We ran DD-RSH-CAM on Ir on In's site in InAl3P4 in P-43m (an ordered alloy) and found that its Ir–P nearest-neighbour bond length for charge -1 is 2.34 Å, its off-center distance of the Ir dopant, charge state -1 is 0.00 Å, its Ir–P nearest-neighbour bond length for charge -2 is 2.32 Å and its off-center distance of the Ir dopant, charge state -2 is 0.17 Å.
We ran r2SCAN meta-GGA on iridium substituting for aluminum in zinc-blende aluminium phosphide (remark: this charge state isn't settled) and found that its Ir–P nearest-neighbour bond length for charge 0 is 2.30 Å, its off-center distance of the Ir dopant, charge state 0 is 0.19 Å, its Ir–P nearest-neighbour bond length for charge -1 is 2.34 Å and its off-center distance of the Ir dopant, charge state -1 is 0.01 Å.